YSc5N6 (space group P-3m1) by MACE-MPA-0 (machine-learned potential) => volume per atom 12.1 Å3/atom
H2FeO2, sheet, -1% biaxial strain in its plane by r²SCAN (remark: without LO-TO splitting) => highest phonon wavenumber at q = 0 (without LO–TO splitting) 3835 cm⁻¹